We ran DD-RSH-CAM on a palladium interstitial (Pd_i) in CdTe and found that its distance from the Pd atom to its nearest neighbour, Te (charge +1) is 2.69 Å and its distance from the Pd atom to its nearest neighbour, Te (charge 0) is 2.74 Å.